DFT results

When a PKA on the Sb sublattice of AlSb (space group F4̄3m, no. 216) (one 24.8 eV recoil event along [-0.08 -1 -0.75] in a 144-atom cell at 0 K, 4-fold coordinated by Al, launched 33° from the vector to a bonded neighbour, initial line of flight passing 0.7 Å from the Sb atom 4.3 Å ahead) is calculated with PBEsol on r²SCAN geometries (remark: not checked against measurements), the excess potential energy ΔE_pot over the pristine lattice at the trajectory's highest-energy snapshot is 16.14 eV.